O at the Σ75 (3 -4 0)/(2 -11 10) 52.2° asymmetric GB in CsCl-type NiAl, most stable arrangement found, 1.63 solute atoms per nm² | r²SCAN (remark: the solute changed the boundary's structure; a lower structure may exist; may depend on the cell's size) | min. O-Al interatomic distance, d$_{min}$ 1.79 Å | average volume of Voronoi cells centered on O solute atoms 12.2 Å3